Task: estimate the r²SCAN+U result for Al2Mn3Si3O12 (Ia-3d, no. 230).
Answer: bulk modulus 178 GPa
In the lab, it shows a bulk modulus of 171.8 GPa (spessartine, powder, static compression XRD).

Task: estimate the r2SCAN meta-GGA result for Tc4V3Ti2 (P-3m1, no. 164).
Answer: bulk modulus 231 GPa

Q: What does r²SCAN+rVV10 give for TlRhO4H2 (C2/c, no. 15)?
A: The bulk modulus is 107 GPa.

Task: estimate the r2SCAN meta-GGA result for Nb3Li2O6H (P-6m2, no. 187).
Answer: bulk modulus 178 GPa

Q: What does r2SCAN meta-GGA give for IrCo3 (P2/c, no. 13)?
A: The bulk modulus is 249 GPa.

Q: What does DFT (PBEsol) give for Ca2Ru2Al2B (I4/mmm)?
A: The bulk modulus is 79 GPa.

Q: What does r²SCAN+U give for MoMgO3 (P-1, no. 2)?
A: The bulk modulus is 161 GPa.

Task: estimate the r²SCAN+U result for NiZnSi2O6 (C2/c, no. 15).
Answer: bulk modulus 112 GPa

Task: estimate the r2SCAN meta-GGA result for CoW31N48 (Cm).
Answer: bulk modulus 277 GPa

Task: estimate the r2SCAN meta-GGA result for Sc6Pd16Al7 (Fm-3m).
Answer: bulk modulus 140 GPa

Q: What does r2SCAN meta-GGA give for RhGa3O6 (C2/m, no. 12)?
A: The bulk modulus is 183 GPa.

Task: estimate the r2SCAN meta-GGA result for FeMo20Si42 (Immm, no. 71).
Answer: bulk modulus 215 GPa

Q: What does r²SCAN+rVV10 give for AlIrSr (P4/nmm, no. 129)?
A: The bulk modulus is 47 GPa.

Q: What does r2SCAN meta-GGA give for RhZr2N2Se2 (R-3m)?
A: The bulk modulus is 146 GPa.

Task: estimate the r2SCAN meta-GGA result for Al14Th6Y2KTe2 (P-6m2, no. 187).
Answer: bulk modulus 68 GPa

Task: estimate the r²SCAN+rVV10 result for Hg2Be3Si5As10 (I-4, no. 82).
Answer: bulk modulus 79 GPa

Task: estimate the r2SCAN meta-GGA result for SnHgLi2Te4 (I-4, no. 82).
Answer: bulk modulus 25 GPa

Task: estimate the r2SCAN meta-GGA result for Os6Y2Sr2NaSi6 (I4/mmm, no. 139).
Answer: bulk modulus 53 GPa

Task: estimate the r2SCAN meta-GGA result for GaNi3Mg2 (R-3m, no. 166).
Answer: bulk modulus 126 GPa

Task: estimate the r2SCAN meta-GGA result for Mo2GaB2 (Cmmm).
Answer: bulk modulus 250 GPa

Task: estimate the r²SCAN+rVV10 result for CsGaC7Sb2 (C2/m).
Answer: bulk modulus 57 GPa

Q: What does r²SCAN+rVV10 give for AlSbO4 (Pna2_1, no. 33)?
A: The bulk modulus is 227 GPa.

Q: What does r²SCAN+rVV10 give for Be2SiC2 (P-4m2)?
A: The bulk modulus is 220 GPa.

Q: What does DFT (PBEsol) give for Mg2Zr3N5 (Immm)?
A: The bulk modulus is 218 GPa.

Q: What does r2SCAN meta-GGA give for BiPb2RbSe4 (R-3m, no. 166)?
A: The bulk modulus is 38 GPa.

Task: estimate the r2SCAN meta-GGA result for CaCoSi2 (P21/m).
Answer: bulk modulus 111 GPa

Q: What does r²SCAN+rVV10 give for KNaBiS2 (P-1)?
A: The bulk modulus is 19 GPa.

Q: What does r²SCAN+U give for β′-MoO3?
A: The bulk modulus is 35 GPa.

Q: What does DFT-LDA give for Cu2Mg3 (P4_132, no. 213)?
A: The bulk modulus is 76 GPa.

Task: estimate the r2SCAN meta-GGA result for Sn2InCuCo2Ta2Hf (P3m1, no. 156).
Answer: bulk modulus 154 GPa

Task: estimate the r2SCAN meta-GGA result for PtSi (I4/mcm, no. 140).
Answer: bulk modulus 137 GPa

Q: What does r2SCAN meta-GGA give for Ba2PtAu2 (Cmcm)?
A: The bulk modulus is 45 GPa.